Calculated properties

compound	symmetry	system	functional	remark	ε(0)	measured
Si2N2O	Cmc21	+3.6% biaxial strain in the (010) plane, other dimensions held	GGA-PBEsol	-	6.4	unstrained Si2N2O (orthorhombic, Cmc21): static permittivity 6.1 (ceramic, sintered with Li2O additive)
Sc₃InN₄	C2/m	3 GPa	GGA-PBE	-	46.3	-
ZrGeO4	Cmmm	-	GGA-PBE	doubtful	26.8	-
Sr₂SnTiO₆	I4/m	-1.5% (100) biaxial strain	GGA-PBEsol	-	29.1	-
ScAl₅N₆	C2/m	under uniaxial strain of +2% in the [010] direction	GGA-PBEsol	-	25.8	-
Mg2ZnO3	P-3m1	-1.6% uniaxial strain along [0001]	GGA-PBEsol	-	13.9	-
spinel Y₂CdS₄	-	1 GPa	r2SCAN meta-GGA	-	12.7	-
tetragonal PbTiO3	P4mm	-	GGA-PBEsol	doubtful	77.6	static permittivity 200 (ceramic, approximate)